Simulation summary

Formula; Symmetry; System; Method; Remark; Result
H interstitial in 3:1:1 (In:Ga:Zn) amorphous In-Ga-Zn oxide; -; 32 sampled sites that can trap electrons, Fermi level at the conduction band minimum; DD-PBE0; a learned potential made the glass; share of sites most stable in charge state +1 100 %
gas-phase dissociative ionization e⁻ + Al(iPr)3 → Al(iPr)2⁺ + iPr + 2 e⁻; -; -; PBE0-D3(BJ)//ωB97X-D3(BJ); not checked against measurements; reaction threshold energy from thermochemistry at 0 K 8.79 eV
hydroxylated wurtzite ZnO(0001) (5.6 bridging OH nm⁻²); -; reaction O-H* + Hf(NEtMe)4 → O-Hf(NEtMe)3* + HNEtMe (first ligand exchange), 1.08 nm² cell; r²SCAN+rVV10; "crowded by its periodic images; other bonds change too; the polar slab has an unscreened field"; "transition-state interatomic distance of the H–N bond made in the reaction 1.40 angstrom; transition-state interatomic distance of the Hf–O bond made in the reaction 2.09 angstrom; TS bond length of the O–H bond that is cleaved 1.15 angstrom; TS bond length of the Hf–N bond that is cleaved 2.31 angstrom; lower bound on ν_imag at the transition state 884 cm-1"
wurtzite AlN with Si on 6.25% of the cation sites and compensating vacancies on 2.08% of the cation sites; -; (0001) film at +1% biaxial strain, one quasi-random Al44Si3N48 cell, single domain; r²SCAN+rVV10; not checked against measurements; "e33 1.70 C m⁻²; e31 -0.52 C m⁻²; e15 -0.25 C m⁻²; e31,f piezoelectric coefficient of a substrate-clamped film -1.03 C m⁻²"
monoclinic hafnia; #14; Nᵢ center, charge +3, C1 symmetry, local vibrational mode: the highest of 3, mainly a stretch of O-N; r2SCAN; its lab check passed, but had no case like this; "Δω_harm (¹⁴N → ¹⁵N at the defect N) -24.6 cm-1; change in harmonic vibrational frequency on ¹⁸O labelling of one ¹⁶O lying 1.26 Å from the N of the defect -26.0 cm-1"
titanium disilicide; #70; free-standing (001) nanofilm (thickness 2.98 nm), with a the shortest axis and c the longest, 14 atomic layers, 300 K, current along [1-10], by projection on atomic spheres; r2SCAN; -; proportion of the total ballistic conductance G_bal on the Ti and Si atoms of plane 7 from the top 7.4 %
Mo(110)-(2×1) with 0.5 ML of O in threefold hollow sites; -; "O atom (bonded to C, and to 2 Mo of the surface; O-C 1.29 Å, O-surface Mo 2.20 to 2.21 Å) of intact adsorbed Mo(CO)6, coverage 0.89 per nm²"; PBEsol ΔSCF on r²SCAN+rVV10 geometries; "its lab check passed, but had no case like this; at best metastable, as a reacted form is lower"; O 1s BE (vs. EF, one-point calibration to experiment) 531.83 eV
loss of one H atom from adsorbed HCOOH to the Ru(10-15) surface, leaving HCOO* and H*; -; -; r²SCAN+rVV10//rev-vdW-DF2; not checked against measurements; reaction energy for separately adsorbed reactants and products -1.32 eV
isolated neutral Mg–Br diatomic system; -; lowest electronic state found, spin-unrestricted; scalar-relativistic r²SCAN; the basis may hold a barely bound electron too tightly; net number of unpaired electrons at 0.6 Å 1
hydrogen-passivated Si(100)-2×1 surface with a single H on every dimer atom; -; "C atom (in C3H8N; bonded to 3 H and C) of the adsorbed product of the step Si-H* + Hf(NEtMe)4 → Si-NEtMe* + HfH(NEtMe)3, coverage 0.85 per nm²"; r²SCAN ΔSCF on r²SCAN+rVV10 geometries; "not checked against measurements; the product may have lower forms"; "C 1s core-level shift (CLS) relative to the C atom with 3 H and one C as nearest neighbors in the free Hf(NEtMe)4 molecule -0.62 eV; initial-state part of the C 1s shift (relative to C bonded to 3 H and C in gaseous Hf(NEtMe)4) 0.50 eV; final-state (screening) part of the C 1s shift (relative to C bonded to 3 H and C in gaseous Hf(NEtMe)4) -1.12 eV"
glassy In₂O₃; -; O atom (bonded to 4 In at 2.12 to 2.40 Å), defect-free, quenched sample 1; LAK on r²SCAN geometries; "such values missed their lab check; a learned potential made the glass; the sign means little, as η is near 1"; ¹⁷O quadrupolar coupling constant C_Q 1.88 MHz
amorphous In-Ga-Zn oxide (In:Ga:Zn = 5:1:3); -; "Zn atom (neighbours O at 1.93, 2.01, 2.09 and 2.17 Å; nearest metal Zn at 2.92 Å; 2.03 Å from the defect) at an O vacancy (charge +2; the missing O was bonded to 1 In, 1 Ga and 2 Zn; nearest metals Zn at 2.0 Å, Zn at 2.3 Å, In at 2.6 Å, Ga at 2.9 Å and Ga at 3.2 Å)"; LAK on r²SCAN geometries; "such values missed their lab check; a learned potential made the glass; includes a lasting rearrangement of the glass"; "⁶⁷Zn quadrupolar coupling constant C_Q 49.4 MHz; electric field gradient asymmetry parameter 0.43"
H₂ coadsorbed with EtCp on Rh(111) (EtCp preadsorbed at 2.5 nm⁻²); -; 1.57 nm² cell; rev-vdW-DF2; "this method missed its lab check on clean surfaces; an adsorbed state may be short-lived; it may split as it lands"; adsorption energy E_ads (negative = bound) -0.05 eV
glassy Ga₂O₃; -; "O atom (neighbours Ga at 1.89 Å (which has 5 O), Ga at 2.05 Å (5 O), Ga at 2.07 Å (4 O), Ga at 2.16 Å (5 O); 3.45 Å from the defect) at an O vacancy (charge +2; the missing O was bonded to 3 Ga; nearest metals Ga at 2.4 Å, Ga at 2.5 Å, Ga at 2.6 Å, Ga at 3.5 Å and Ga at 3.5 Å)"; r²SCAN with half a core hole; "such values missed their lab check; a learned potential made the glass; includes a lasting rearrangement of the glass"; "O K-edge onset energy relative to that of the same atom in the defect-free cell -0.18 eV; ΔE_centroid (O K-edge XAS, relative to the same atom without the defect) -0.16 eV"
unpassivated, adsorbate-free Si(001) surface, 2×1; -; "reaction Si2H6(g) → Si2H5* + H* (dissociative adsorption; Si2H5 goes to the Ge atom and H to the Si atom) at neighbouring atoms of two dimers in one row (bare Si and bare Ge), 2.36 nm² cell"; transition-state theory on rev-vdW-DF2//r²SCAN+rVV10; "r2SCAN+rVV10 missed its lab check on barriers; a state with two lone dangling bonds may have a lower, spin-polarized form"; "log10 of the surface reaction rate constant in s⁻¹, starting from the adsorbed state, at 800 °C 10.4; log10 of the surface reaction rate constant in s⁻¹, starting from the adsorbed state, at 1000 °C 10.7"
dissociation of adsorbed AlH(CH₂CHCH₂) into adsorbed Al(CH₂CHCH₂) and H on the Al/Rh-terminated RhAl(110) surface; -; -; harmonic transition-state theory on rev-vdW-DF2; this method missed its lab check on barriers; "log10 of the forward rate coefficient in s⁻¹ at 200 °C 13.0; log10 of the forward rate coefficient in s⁻¹ at 300 °C 13.0; log10 of the forward rate coefficient in s⁻¹ at 400 °C 13.0; 300 °C reverse rate constant per site at unit coverages, log10(k/s⁻¹) 12.3"
L12 Al3Sc; Pm-3m; Cu on Al's site; PBEsol; not checked against measurements; "defect relaxation volume -4.0 Å3; minimum dE_f/dε over defect orientations for biaxial tensile strain in the (001) plane 21 meV/%; maximum dE_f/dε over defect orientations for biaxial tensile strain in the (001) plane 43 meV/%; minimum ∂E_form/∂ε over orientations, uniaxial tension along [100] with lateral relaxation 9 meV/%; strain sensitivity of the defect formation energy under [100] uniaxial tensile stress, signed maximum over orientations 27 meV/%"
HfO₂:B (12.5 cat%) in the monoclinic P21/c phase with compensating V_O on 3.12% of sites; -; stress-free, one quasi-random Hf28B4O62 cell; r2SCAN; -; "direction-averaged clamped-strain static permittivity 15.7; ε_min^S (static, smallest principal value) 13.7; middle eigenvalue of the static dielectric tensor at fixed strain 16.0; largest eigenvalue of the static dielectric tensor at fixed strain 17.3"
NH₂-covered Ir(211); -; 1.09 nm² cell; r²SCAN+rVV10//rev-vdW-DF2; "at best metastable in rev-vdW-DF2; lies above a mixture of thinner and denser layers in rev-vdW-DF2"; mean energy of formation per adsorbate from NH₃(g) and H₂(g) at 16.4 per nm² 0.34 eV
N₂H₄ on amorphous Si₃N₄ (4.3 NH₂ and 4.3 NH per nm²); -; coverage 0.86 per nm², intact; r²SCAN+rVV10; "one small patch, and a learned potential made the glass; the surface is metastable, as it has a lower form"; "length of the shortest adsorbate-to-surface N-Si bond 2.05 angstrom; shortest N-H···N hydrogen bond length, from the adsorbate's H to the acceptor 1.99 angstrom; largest change in N-H bond length on adsorption 0.018 angstrom; largest N-N bond length change, adsorbed minus free molecule 0.004 angstrom"
Rh(O₂CH)₃(g) dissociating to Rh(O₂CH)₂(g) and O₂CH(g); -; -; B2GP-PLYP-D3(BJ)//ωB97X-D3(BJ); not checked against measurements; BDE(0 K) 3.14 eV
a free-standing (101) film of 6 cation layers cut from tetragonal (P42/nmc) ZrO2; -; indexed on a 3.6 × 3.6 × 5.2 Å cell, bare, doped with 2 Gd for Zr and 1 O vacancy per 45 Å² cell, dopants in the outermost cation layer; r²SCAN+rVV10; "not checked against measurements; the k-mesh can miss a band edge; 4f levels left out"; "ionization potential (IP) at the face nearest the dopants 6.86 eV; ionization energy I of the face farther from the dopants 6.99 eV; electron affinity (E_vac − EC), near-dopant face 2.77 eV; EA (far face) 2.89 eV; theoretical band gap (counting any surface states) 4.1 eV"
amorphous indium-gallium oxide (3:1 In:Ga); -; "O atom (bonded to 4 In; 3.52 Å from the defect) at an O vacancy holding one H (charge +1; as H on metal; the missing O was bonded to 3 In; nearest metals In at 2.0 Å, In at 2.1 Å, In at 2.2 Å, In at 3.7 Å and In at 3.7 Å)"; r2SCAN; "not checked against measurements; a learned potential made the glass; without the cell's charged background, about 0.2 eV higher per unit of positive charge; with the core hole its sign may differ"; "ΔEB(O 1s, initial state) with respect to the pristine-film O average 0.13 eV; initial-state O 1s core-level binding energy shift relative to the same atom in the defect-free structure 0.02 eV"
OH-terminated α-cristobalite SiO₂(101) bearing 4.9 single Si–OH groups per square nanometer; -; "Zr atom (in Cl2HOZr; bonded to O and 2 Cl, and to 2 O of the surface) of the adsorbed product of the step O-ZrCl3* + H2O → O-ZrCl2(OH)* + HCl (earlier: ZrCl4 binds at O-H and loses Cl as HCl), coverage 0.61 per nm²"; HSE06 ΔSCF on r²SCAN+rVV10 geometries; "its lab check passed, but had no case like this; its calibration, in a metal, may not carry over; the product may have lower forms; less sure for a transition metal in a compound"; BE(Zr 3d5/2) relative to E_vac of the surface prior to adsorption (single-line experimental calibration) 187.98 eV